Task: estimate the hybrid DFT (HSE06) result for F substituting for As in ZB GaAs (charge +1, spin 1/2, about Cs symmetry, nucleus: As with 4 Ga at 2.44 to 2.46 Å, 2.45 Å from the atom with the most spin, mean of 2 alike) (remark: this charge is never the stable one; the isotropic part lacks core polarization; in a test radical the isotropic part was over 25% off the all-electron value).
Answer: isotropic ⁷⁵As hyperfine coupling a 74.8 MHz and axial ⁷⁵As hyperfine coupling b (A∥ = a + 2b) 17.6 MHz

Task: estimate the hybrid DFT (HSE06) result for As substituting for Si adjacent to As substituting for Si in α-quartz SiO2 (No. 154) (charge +1, spin 1/2, about C1 symmetry, nucleus: As with 4 O at 1.68 Å, part of the defect, 3.15 Å from the atom with the most spin) (remark: this charge is never the stable one; the isotropic part lacks core polarization; in a test radical the isotropic part was over 25% off the all-electron value).
Answer: isotropic ⁷⁵As hyperfine coupling a -13.7 MHz and axial ⁷⁵As hyperfine coupling b (A∥ = a + 2b) 4.35 MHz